Simulation summary

Formula	Space group	Theory	Result
Sr2SiO4	P21/m	DFT-r2SCAN	nearest neighbours (Si–O) 1.64 Å; nearest neighbours (Sr–O) 2.46 Å
Cu2AgZn2Al2	C2/m	DFT-r2SCAN	width of hyperbolic range 0.00 eV; mean interband ε2 from 800 to 2500 nm 42
rhombohedral YBe3P3	R-3	DFT-HSE06	computed least direct gap 1.61 eV; computed band gap with spin-orbit coupling 0.86 eV
orthorhombic YSc5In6	Immm	DFT-r2SCAN	field gradient Vzz (Y) 0.80 ×10²¹ V/m²; field gradient's asymmetry (Y) 0.20
monoclinic Ta6NbRu2	C2/m	DFT-r2SCAN	electrons per atom (filled shells, Ta 5d) 4.0; band centre from the Fermi level (filled shells, Ta 5d) -2.27 eV; electrons per atom (filled shells, Nb 4d) 4.2; band centre from the Fermi level (filled shells, Nb 4d) -2.48 eV; electrons per atom (filled shells, Ru 4d) 7.2; band centre from the Fermi level (filled shells, Ru 4d) -3.14 eV
orthorhombic Sc5Mo2C7	Cmmm	DFT-r2SCAN	colour CIELAB (L*) 71; colour CIELAB (a*) 0.00; colour CIELAB (b*) -2; colour CIELAB (C*) 2
Nd2Ni2In	P4/mbm	DFT-r2SCAN	shear modulus 32.7 GPa; Young's modulus 85.9 GPa; Poisson ratio 0.31; density 8.04 g/cm³; hydrostatic bulk modulus 76.8 GPa; universal anisotropy index 0.57
monoclinic Bi2OF4	C2/c	DFT-HSE06	computed band gap 5.69 eV
monoclinic Tl2VI4Br2	C2/m	r²SCAN+U+rVV10	mean Bader charge (Tl) 0.66 e; mean Bader charge (V) 1.58 e; mean Bader charge (I) -0.47 e; mean Bader charge (Br) -0.50 e
tetragonal NiCoRhO4	P4_122	r²SCAN+U	states at the Fermi level 0.38 per eV per atom
rhombohedral RbPb2PuO6	R3	DFT-r2SCAN	distance to the next valence band of its spin 0.07 eV
triclinic C13H20O6S	P-1	r²SCAN+rVV10	energy above hull 151 meV/atom; cohesive energy 4.57 eV/atom; density 1.61 g/cm³
cubic Ca8N5	F-43m	DFT-r2SCAN	bulk modulus 58 GPa
monoclinic Tl3PmTb2S6	C2/m	r²SCAN+rVV10	distance to the next valence band 1.05 eV
monoclinic YNi3Ge2	C2/m	DFT-r2SCAN	magnetisation 0.046 T; spin polarisation at Fermi level 1 %
tetragonal Mn3Pt12Al	P4/mmm	DFT-r2SCAN	states at the Fermi level 0.73 per eV per atom